- monoclinic HgCd5Se3Te3 in Cm: DFT-PBEsol lowest optical phonon frequency at Γ (imaginary shown as negative) 26.62 cm⁻¹
- A-type dieuropium trioxide (0001) surface in P-3m1, 6.0 Å thin film: DFT-PBE average nearest-neighbour interatomic distance 2.345 angstrom, film thickness measured between the outermost atomic centers 4.193 angstrom, closest atom–atom distance 2.276 angstrom
- LiCuS in P42/mmc, (101) surface, 12.7 Å film: HSE06+D4 ionization potential 4.13 eV
- monoclinic MoSeTe in C2/m, sheet, 1 ML: PBE+D3(BJ) formation energy -0.35 eV per atom